Calculated properties

## PbCdSTe (R3m)
MACE-MPA-0 (machine-learned potential) results
shear modulus (Hill average): 5.69 GPa
Young's modulus (Hill average): 16.41 GPa
elastic constant C11: 54.12 GPa
elastic constant C12: 49.20 GPa
elastic constant C13: 35.99 GPa
elastic constant C33: 66.94 GPa